r2SCAN meta-GGA gives Y2Au2In3 (space group C2/m, #12) a zz component of the Au electric-field-gradient tensor in its principal axis system of -8.72 ×10²¹ V/m², an asymmetry parameter of the electric field gradient at Au of 0.90, an unsigned quadrupole coupling constant (QCC) of Au of 115 MHz and a highest nuclear quadrupole resonance frequency of gold of 65.0 MHz.